Simulation summary

compound	symmetry	system	theory	result
Y2GeTe4	Fd-3m	-	r2SCAN+rVV10	volume per atom 35 Å³/atom
half-Heusler LuPdBi	-	-	r2SCAN+rVV10	density 11.47 g/cm^3; decomposition energy ΔE<sub>d</sub> (compound minus competing phases) -137 meV per atom; crystal binding energy relative to isolated atoms 4.82 eV atom⁻¹; total DOS at the Fermi energy 0.01 per eV per atom
tetragonal Al1 Cu2 Ni3	P4mm	-	r²SCAN	modulus of rigidity (G) 82 GPa; tensile modulus 215 GPa
tetragonal Ga1 Sn2 Ta5	I4/mcm	-	r²SCAN	magnetic moment 0.0 μ_B/atom
trigonal Ca1 O6 Te1 Zr1	P312	-	r2SCAN+rVV10	modulus of rigidity (G) 52 GPa; tensile modulus 134 GPa
monoclinic Fe1 Sb1 Se1	P2<sub>1</sub>/c	-	r2SCAN+rVV10	magnetic moment 0.0 μ_B/atom
hexagonal Cd1 Mg1 Pt1	P6<sub>3</sub>/mmc	(11-24) facet	r²SCAN	electron work function 4.1 eV
orthorhombic Ga1 Ni9 Y2	Cmmm	-	r²SCAN	modulus of rigidity (G) 74 GPa; tensile modulus 192 GPa